At the r²SCAN+rVV10 level, a capacitor stack at 0 V (film: wurtzite Zn0.67Mg0.33O (0001), both electrodes: Ru (0001)) (8 cation layers thick, ordered alloy with zigzag minority-cation chains, hcp Ru strained to match the film, single domain, abrupt interfaces) (remark: not checked against measurements; a band edge is near the Fermi level in r2SCAN+rVV10, so carriers may spill into the film) shows a fraction of the bulk out-of-plane polarization retained at the center of the film of 103 %.
According to r²SCAN+rVV10, a shorted capacitor of polar (Pca21) HfO2 (001) between Mo(110) electrodes (8 cation planes thick, bcc Mo strained to fit the film, abrupt single-domain model, polarization counted from cubic fluorite, with 1/2 H added for each outermost cation at its top interface, polarized toward the top interface) (remark: not checked against measurements) has a fraction of the bulk out-of-plane polarization retained at the center of the film of 104 %.